Within LDA, MoPd (Pmma, orthorhombic) is found to have a heat of formation of -0.07 eV atom⁻¹. Ta₂Pt (I4/mmm, tetragonal) was studied in r2SCAN, where its heat of formation equals -0.46 eV atom⁻¹. BeHg4Se5 (I-4) was studied in PET-OMAD-S+D3(BJ) (machine-learned potential), where its heat of formation equals -0.25 eV atom⁻¹. MgCu5 (Cmmm) was studied in r2SCAN, where its heat of formation equals -0.01 eV atom⁻¹. Within PET-OMAD-S (machine-learned potential), PdIn2 (Fm-3m) is found to have a heat of formation of -0.40 eV atom⁻¹. CdNS₃ (R3̄, rhombohedral) was studied in r2SCAN (remark: doubtful: it includes the strain energy of another functional's geometry), where its heat of formation equals 0.14 eV atom⁻¹. Within PBEsol, SrPbSn₂O₆ (R3, rhombohedral) is found to have a heat of formation of -1.88 eV atom⁻¹. Within r2SCAN, AgBi₂PO₆ (P2/m, monoclinic) is found to have a heat of formation of -0.58 eV atom⁻¹. Within r2SCAN+SOC, Hg₂ZnSSe₂ (P3m1, trigonal) is found to have a heat of formation of -0.44 eV atom⁻¹. Y3LuAg2O4 (Amm2) was studied in PBEsol, where its heat of formation equals -2.48 eV atom⁻¹. Within LAK, K₂SCl₄ (I4/mmm, tetragonal) is found to have a heat of formation of -1.37 eV atom⁻¹. Within r2SCAN+SOC, InGa₄As₃NSb (Cm, monoclinic) (remark: doubtful: it includes the strain energy of another functional's geometry) is found to have a heat of formation of -0.29 eV atom⁻¹. Within r2SCAN, MgLaNi2Bi2 (P-3m1) is found to have a heat of formation of -0.41 eV atom⁻¹. TiRu₂CN₂ (Cm, monoclinic) was studied in HSE06 (remark: doubtful: it relaxed to a cell whose proportions differ from the given one's by over 8%), where its heat of formation equals -0.19 eV atom⁻¹. NiAl₄Si (P4/mmm, tetragonal) was studied in RPA@r2SCAN, where its heat of formation equals -0.23 eV atom⁻¹. CaN₆ (Fddd, orthorhombic) was studied in r2SCAN, where its heat of formation equals -0.20 eV atom⁻¹. Experimentally, CaN6 (Fddd) has a formation enthalpy of 3.5 kcal/mol (298 K).